{"formula": "La2Cu2Ga3", "sg": "Cmcm", "xc": "r2SCAN", "calculated energy band gap [eV]": 0.00}
{"formula": "Ag1 Au4 Zn1", "sg": "C2/m, no. 12", "xc": "r2SCAN", "mean imaginary part of the interband dielectric function from 800 to 2500 nm": 23}
{"formula": "C6H16I4N2Pb", "sg": "P21/c", "xc": "r2SCAN+rVV10", "elastic constant C46 [GPa]": -3.2}
{"formula": "C15H13N3", "sg": "P-1", "xc": "r2SCAN+rVV10", "calculated direct gap Eg^dir [eV]": 3.16}